DFT results

nitrogen at the Σ9 (114)[11̄0] symmetric tilt grain boundary in fcc copper, 1.08 nm² per solute atom by r²SCAN (remark: this method missed its lab check) → segregation energy from an interstitial site in bulk Cu (negative if bound) (most stable site) -0.54 eV
initially clean bixbyite In₂O₃(111) after adsorption of 6.8 HCl/nm², removal of one surface atom as H2O(g), 1.78 nm² supercell by RPBE//r²SCAN+rVV10 (remark: not checked against measurements; a rebuilt layer, which a real surface needn't reach; an upper bound) → removal energy (at the easiest site found, with any ligands taken from the surface) 0.09 eV
gas-phase reaction C6H5NH2 + cyclo[NHSiH2NHSiH2] → C6H5NHSiH2NHSiH2NH2, second reactant: a molecular model of a silazane ring of two Si; surface modeled: silicon nitride by transition-state theory with Eckart tunneling on PW6B95-D3(BJ)//ωB97X-D3(BJ) (remark: not checked against measurements; a structure keeps a stray imaginary mode) → log10 of the rate constant in cm³ molecule⁻¹ s⁻¹ (100 °C, high-pressure limit) -24.9, log10 of the rate constant in cm³ molecule⁻¹ s⁻¹ (200 °C, high-pressure limit) -23.0, log10 of the rate constant in cm³ molecule⁻¹ s⁻¹ (300 °C, high-pressure limit) -21.7, log10 of the rate constant in cm³ molecule⁻¹ s⁻¹ (400 °C, high-pressure limit) -20.8
wurtzite GaN with Sc on 66.7% of the cation sites, stress-free, one quasi-random Sc32Ga16N48 cell by r²SCAN+rVV10 → mean Bader charge of Sc 1.89 e, mean Bader charge of Ga 1.63 e, mean Bader charge of N -1.80 e
4H-SiC in P63mc, O on C's site next to interstitial F, 4H polytype, charge 0, spin 1/2, on the quasi-cubic site of C, about Cs symmetry, nucleus: Si with 4 C at 1.89 to 1.90 Å, 3.3 Å from the atom with the most spin by DD-PBE0 on HSE06 geometries → net spin on the atom (in its Voronoi cell) 0.019 electrons
reaction RuO(EtCp)* → RuO* + (EtCp)* on Ru(0001) by RPBE//rev-vdW-DF2 (remark: DFT didn't follow the whole path) → activation barrier from the adsorbed reactant 1.78 eV
diplatinum silicide in I4/mmm, no. 139, vacancy-mediated Si self-diffusion jump, hop length 4.08 Å, hop vector (-0.5, 0.5, -0.5) in units of the lattice vectors a, b, c by r²SCAN (remark: not checked against measurements; the jump passes through an intermediate minimum) → energy barrier 3.88 eV
hafnium on the zinc site near the interface of a-HfO₂ on a-InGaZn₄O₇, depth in a-InGaZn₄O₇ = 2.1 Å, relative to interface 1 by HISS (remark: one site in one model; shallow levels aren't counted) → stable charge across the gap of amorphous InGaZn4O7 2 e